r²SCAN+rVV10 predicts that Pca2₁ Hf$_{0.5}$Zr$_{0.5}$O$_{2}$ with Sc on 9.38% and V on 9.38% of the cation sites (stress-free, Hf$_{13}$Zr$_{13}$Sc$_{3}$V$_{3}$O$_{64}$ SQS supercell, one configuration) has a tr(ε^S)/3 (static, relative) of 32.0, a static dielectric constant along the long a axis at fixed strain of 28.4, an ε$_{b}$ at fixed strain (static) of 33.5 and a clamped static relative permittivity along the polar axis c of 34.2.
HSE06 gives tetragonal (P42/nmc) HfO2 with Mg on 3.12% of the cation sites, compensating vacancies on 1.56% of the O sites and uncompensated vacancies on 3.12% of the O sites (stress-free, one quasi-random Hf31MgO61 cell) (remark: the same calculation in r2SCAN+rVV10 missed its lab check; the tetragonal cell is distorted, and is tetragonal only on average; the cell is held, and may deform if free; linear only in small fields; functionals disagree widely) a tr(ε^S)/3 (static, relative) of 27.1, a smallest principal value of ε$_{r}$^S (static) of 18.2, an intermediate principal component of the static permittivity tensor (clamped) of 29.9 and a maximum principal static dielectric constant, strain-clamped of 33.2.